{"compound": "Mg-Pd-In compound MgPdIn", "space_group": "I4mm", "method": "r2SCAN", "plasma energy ħω_p [eV]": 6.30, "rms electron group velocity at EF [×10⁵ m/s]": 10.0, "ρ·λ [×10⁻¹⁶ Ω m²]": 12.7, "plasma frequency along the direction where it is lowest [eV]": 5.16, "highest plasma frequency ωp in any direction [eV]": 6.80, "best-axis ρλ [×10⁻¹⁶ Ω m²]": 11.1}
{"compound": "Ti-Ta compound Ti₈Ta", "space_group": "I4/mmm", "method": "r2SCAN", "interband imaginary permittivity ε″ at 0.5 eV": 23, "interband imaginary permittivity ε″ at 0.75 eV": 28, "interband imaginary permittivity ε″ at 1 eV": 32, "interband imaginary permittivity ε″ at 1.25 eV": 34, "interband imaginary permittivity ε″ at 1.5 eV": 23, "interband imaginary permittivity ε″ at 2 eV": 17}
{"compound": "LaTiSbO6", "space_group": "P-31c", "method": "r2SCAN", "ΔHf [eV atom⁻¹]": -2.84}
{"compound": "Na2CuFeF7", "space_group": "Cc", "method": "r2SCAN+U", "nearest-neighbour bond length d(Cu–F) [Å]": 1.89, "nearest-neighbour bond length d(Fe–F) [Å]": 1.92, "nearest-neighbour bond length d(Na–F) [Å]": 2.14}
{"compound": "zinc monoantimonide", "space_group": "P2₁/c", "method": "r2SCAN+rVV10 shifted to the HSE06 gap", "computed onset–gap separation (E_onset − E_gap) [eV]": 0.01, "energy at which direct absorption first reaches 10 per micrometre [eV]": 1.43, "589 nm absorption coefficient due to k-conserving transitions [per μm]": 46, "ideal solar conversion efficiency of a 0.5 micron thick PV cell without phonon-assisted absorption [%]": 16.3}
{"compound": "K₂NaPO₄", "space_group": "I4̄", "method": "HSE06", "computed smallest direct gap [eV]": 6.03, "computed band-gap energy (incl. SOC) [eV]": 5.92}
{"compound": "La-U-Be compound LaUBe₂₆", "space_group": "F432", "method": "r2SCAN", "shortest Be–Be bond length [Å]": 2.16, "nearest-neighbour bond length d(U–Be) [Å]": 3.02, "nearest-neighbour bond length d(La–Be) [Å]": 3.06}
{"compound": "strontium molybdenum nitride (Sr₃MoN₄)", "space_group": "Pbca", "method": "r2SCAN", "bandgap (r2SCAN, SOC not included) [eV]": 2.60}